First-principles data

| compound | space group | case | method | mean atomic volume [Å3/atom] |
|---|---|---|---|---|
| Ge2CO6 | C222 | - | GGA-PBEsol | 13.1 |
| BaCuCoAs2 | I-4m2 | - | GGA-PBE | 20.8 |
| CuRh2N2Cl2 | R3m | - | PET-OMAD-S (machine-learned potential) | 13.7 |
| MnFePd6 | Fm-3m | (001) plane strained biaxially by +1.5% | GGA-PBEsol | 14.3 |